{"compound": "La2IrNi4Sb3", "space_group": "P-4m2", "method": "SOGGA", "E_f [eV atom⁻¹]": -0.60}
{"compound": "orthorhombic Ga₂Al₂PAs₃", "space_group": "Fmm2", "system": "Te(As) (site 1 of 2), substitution level 1/12", "method": "HSE06", "computed maximum bandgap in the neighbourhood of the Fermi energy [eV]": 1.852, "computed energy gap between occupied and unoccupied states [eV]": 0.000}
{"compound": "rhombohedral La₂YScO₆", "space_group": "R3", "system": "Ti(La) (site 2 of 2), substitution level 1/6", "method": "optPBE-vdW", "remark": "doubtful: it includes the strain energy of another functional's geometry", "substitution energy E_sub [eV]": 1.51}
{"compound": "La2Sc2O4SeS", "space_group": "Amm2", "method": "r2SCAN", "E_f [eV atom⁻¹]": -3.31}
{"compound": "tetragonal Ca₂Pt₅P₂", "space_group": "P4/mmm", "system": "Y(Ca) (16-fold site), substitution level 1/8", "method": "PBEsol", "electronic DOS in a window of about ±0.4 eV centered on the Fermi energy [states/eV per atom]": 0.297}
{"compound": "tetragonal LaCo₂BP", "space_group": "I4mm", "system": "Y(La), substitution level 1/5", "method": "PBEsol", "substitution energy E_sub [eV]": -0.04}
{"compound": "rhombohedral LaAgSeTe", "space_group": "R-3m", "system": "(11-20)-oriented surface, slab thickness = 11.8 Å", "method": "HSE06", "surface energy γ [J m⁻²]": 0.42}
{"compound": "monoclinic ScSbSeTe₂", "space_group": "C2/m", "system": "sheet, 2 ML", "method": "rVV10", "energy of cleavage [J m⁻²]": 0.40}
{"compound": "rhombohedral PtTe", "space_group": "R-3m", "system": "Sn(Pt), 12.5% Sn-doped", "method": "optB88-vdW", "electronic DOS in a window of about ±0.4 eV centered on the Fermi energy [states/eV per atom]": 0.511}
{"compound": "rhombohedral Nb₂Fe₃Co", "space_group": "R-3m", "system": "Au(Co), substitution level 1/4", "method": "PBEsol", "electronic DOS in a window of about ±0.4 eV centered on the Fermi energy [states/eV per atom]": 1.258, "spin polarisation in the vicinity of the Fermi level [%]": 3.37, "total magnetization of the cell [μ_B]": 11.68, "largest local magnetic moment (spin contribution) [μ_B]": 1.196}
{"compound": "Ti3MoRuCo", "space_group": "P4mm", "system": "V substituting for Mo, 1 in 4", "method": "HSE06", "substitution energy E_sub [eV]": 0.15}
{"compound": "orthorhombic SrMgSi", "space_group": "Pnma", "system": "(100)-oriented surface, slab thickness = 15.5 Å", "method": "PBEsol", "computed bandgap [eV]": 0.00}
{"compound": "trigonal BeCdHgS₃", "space_group": "P3m1", "system": "neutral S(Hg), 24 atoms/cell", "method": "TPSS", "computed maximum bandgap in the neighbourhood of the Fermi energy [eV]": 0.716, "computed energy gap between occupied and unoccupied states [eV]": 0.251}
{"compound": "Au₄Si", "system": "(110) film, ≈8 Å thick, Au → Cu substitution at the outermost Au sites", "method": "MS-PBEl", "computed bandgap [eV]": 0.17}
{"compound": "TiAlN2", "space_group": "I-42d", "system": "Ga substituting for Al, 1 in 8", "method": "PBEsol", "substitution energy E_sub [eV]": 1.92}
{"compound": "monoclinic Pt₂GaSi", "space_group": "P2₁/m", "system": "(001)-oriented surface, slab thickness = 6.2 Å", "method": "r2SCAN", "computed bandgap [eV]": 0.00}
{"compound": "tetragonal SnPtO₄", "space_group": "I4₁md", "system": "F(O) (next to 1 Pt and 2 Sn), substitution level 1/16", "method": "PBEsol", "remark": "doubtful: two programs disagree under PBEsol", "total magnetization of the cell [μ_B]": 1, "largest local magnetic moment (spin contribution) [μ_B]": 0.453}
{"compound": "monoclinic BaIn₄Sb₂", "space_group": "C2/m", "method": "HSE06", "electronic DOS in a window of about ±0.2 eV centered on the Fermi energy [states/eV per atom]": 0.242}
{"compound": "monoclinic Rb₂Cd₂SSe₂", "space_group": "C2/m", "system": "(110)-oriented surface, slab thickness = 8.1 Å", "method": "AM05", "remark": "doubtful: it includes the strain energy of another functional's geometry", "surface energy γ [J m⁻²]": 0.28}
{"compound": "tetragonal BaAuAl₂Ge", "space_group": "I4mm", "system": "(100)-oriented surface, slab thickness = 6.6 Å", "method": "SOGGA", "remark": "doubtful: it includes the strain energy of another functional's geometry", "surface energy γ [J m⁻²]": 1.02}
{"compound": "orthorhombic BaSi2", "space_group": "Pnma", "system": "Cu substituting for Si (site 2 of 3), 1 in 16", "method": "r²SCAN+rVV10", "remark": "doubtful", "total magnetization of the cell [μ_B]": 0.333, "largest local magnetic moment (spin contribution) [μ_B]": 0.025}
{"compound": "monoclinic Zr₄S₅SeTe₂", "space_group": "Pm", "method": "optB88-vdW", "electronic DOS in a window of about ±0.4 eV centered on the Fermi energy [states/eV per atom]": 0.179}
{"compound": "SrTe3", "space_group": "P-421m", "method": "PBEsol+D3(BJ)", "cell volume per atom [Å^3/atom]": 30.0}
{"compound": "rhombohedral CoNi₂Cu", "space_group": "R-3m", "system": "(11-20)-oriented surface, slab thickness = 7.4 Å", "method": "PBEsol", "surface energy γ [J m⁻²]": 2.56}